Simulation summary

Sr$_{2}$Zn$_{4}$Ge$_{3}$Bi (P$\bar{4}$m2) by r²SCAN -> volume-normalized absorption cross section of a small nanosphere in water (400–700 nm) 11 μm²/μm³, volume-normalized absorption cross section of a small nanosphere in water (700–1350 nm) 6.1 μm²/μm³
LaPdCd intermetallic (P$\bar{6}$2m) by r²SCAN -> volume-normalized absorption cross section of a small nanosphere in water (400–700 nm) 22 μm²/μm³, volume-normalized absorption cross section of a small nanosphere in water (700–1350 nm) 6.3 μm²/μm³
Au$_{3}$Bi intermetallic (R$\bar{3}$m) by r²SCAN -> volume-normalized absorption cross section of a small nanosphere in water (400–700 nm) 13 μm²/μm³, volume-normalized absorption cross section of a small nanosphere in water (700–1350 nm) 3.9 μm²/μm³
La$_{2}$Ag$_{12}$Al$_{5}$ intermetallic (R$\bar{3}$m) by r²SCAN -> volume-normalized absorption cross section of a small nanosphere in water (400–700 nm) 22 μm²/μm³, volume-normalized absorption cross section of a small nanosphere in water (700–1350 nm) 4.4 μm²/μm³
AgAuAl intermetallic (Cmcm) by r²SCAN -> volume-normalized absorption cross section of a small nanosphere in water (400–700 nm) 14 μm²/μm³, volume-normalized absorption cross section of a small nanosphere in water (700–1350 nm) 3.8 μm²/μm³
Rb$_{9}$Au$_{3}$O$_{2}$ (rubidium gold oxide) (P$\bar{3}$m1) by r²SCAN -> volume-normalized absorption cross section of a small nanosphere in water (400–700 nm) 7.5 μm²/μm³, volume-normalized absorption cross section of a small nanosphere in water (700–1350 nm) 22 μm²/μm³
ordered Ba$_{0.5}$Sr$_{0.5}$AuP (P$\bar{3}$m1) by r²SCAN -> volume-normalized absorption cross section of a small nanosphere in water (400–700 nm) 12 μm²/μm³, volume-normalized absorption cross section of a small nanosphere in water (700–1350 nm) 3.0 μm²/μm³
TiTaAl intermetallic (Pnma) by r²SCAN -> volume-normalized absorption cross section of a small nanosphere in water (400–700 nm) 12 μm²/μm³, volume-normalized absorption cross section of a small nanosphere in water (700–1350 nm) 4.1 μm²/μm³